Q: What does r2SCAN give for Sc7Ir2Te2 in Imm2, no. 44?
A: The density is 6.53 g/cm³, the energy above competing phases is 6 meV/atom, the cohesive energy is 5.25 eV/atom and the states at Fermi level is 0.57 per eV per atom.

Q: What does OFR2 give for Ti4C3N in Pm-3m, no. 221?
A: The density is 5.08 g/cm³ and the states at Fermi level is 0.23 per eV per atom.

Task: estimate the r²SCAN+rVV10 result for TiRh2Cu in Fm-3m, no. 225.
Answer: density 9.81 g/cm³, energy above competing phases 25 meV/atom, cohesive energy 5.73 eV/atom and states at Fermi level 0.90 per eV per atom

Q: What does r2SCAN give for Mg2ZrSn in P4/nmm, no. 129?
A: The density is 4.67 g/cm³, the energy above competing phases is 221 meV/atom, the cohesive energy is 3.19 eV/atom and the states at Fermi level is 0.40 per eV per atom.

Task: estimate the LDA result for Zr9W4B in P63/mmc.
Answer: density 9.87 g/cm³, energy above competing phases 68 meV/atom and states at Fermi level 0.84 per eV per atom

Task: estimate the r2SCAN result for HfPd in Cmcm.
Answer: density 12.80 g/cm³, energy above competing phases -8 meV/atom, cohesive energy 5.92 eV/atom and states at Fermi level 0.57 per eV per atom

Q: What does r²SCAN+rVV10 give for BaAu2GeSe4 in I222?
A: The density is 6.94 g/cm³, the energy above competing phases is 12 meV/atom and the cohesive energy is 3.86 eV/atom.

Q: What does r2SCAN give for YCu3Ni4O12 in Im-3, no. 204?
A: The density is 6.41 g/cm³, the energy above competing phases is -12 meV/atom, the cohesive energy is 4.73 eV/atom and the states at Fermi level is 0.17 per eV per atom.

Task: estimate the r2SCAN result for Bi7Al16NbSe32 in I4, no. 79.
Answer: density 4.83 g/cm³, energy above competing phases 33 meV/atom and cohesive energy 3.72 eV/atom

Task: estimate the r²SCAN+rVV10 result for AgZnGaTe3 in I-42d, no. 122.
Answer: density 5.88 g/cm³, energy above competing phases 10 meV/atom and cohesive energy 2.94 eV/atom

Task: estimate the r²SCAN+rVV10 result for Zn5Te4S in I-4, no. 82.
Answer: density 5.50 g/cm³, energy above competing phases 22 meV/atom and cohesive energy 2.73 eV/atom

Task: estimate the r²SCAN+U result for Sr3Ca4Co4Ge(PO4)8 in P1, no. 1.
Answer: density 3.76 g/cm³ and energy above competing phases 38 meV/atom

Measurements on PmBr3 (PuBr3 type, Cmcm) find a density of 5.38 g/cm³.
Task: estimate the r²SCAN+rVV10 result for PmBr3 in P6_3/mmc, no. 194.
Answer: density 4.13 g/cm³ and energy above competing phases 137 meV/atom

Q: What does r2SCAN give for Zr2RhAu5 in P4mm (no spin)?
A: The density is 14.58 g/cm³, the cohesive energy is 4.77 eV/atom and the states at Fermi level is 0.454 per eV per atom.

Q: What does r²SCAN+rVV10 give for Cs3GaSe3 in P21/c?
A: The density is 4.52 g/cm³, the energy above competing phases is -20 meV/atom and the cohesive energy is 3.24 eV/atom.

Q: What does r2SCAN give for Tm3Al4 in Immm, no. 71?
A: The density is 6.70 g/cm³, the energy above competing phases is 38 meV/atom and the states at Fermi level is 0.46 per eV per atom.